rock-salt GaAs [Fm-3m] | DFT (LDA) | mean density of states in a window of roughly ±0.2 eV centred on E_F 0.530 states/eV per atom | mean Fermi velocity ⟨v_F⟩ 9.826 10⁵ m/s | relative energy vs. the sphalerite-type polymorph 277.2 meV atom⁻¹
Li3Hf2Ir3B [R3m] | DFT-PBEsol | ρ 13.16 g/cm³ | mean nearest-neighbor separation 2.211 angstrom | cell length a 5.657 angstrom | lattice constant c 13.18 angstrom | mean first-shell distance at the Hf site 2.799 angstrom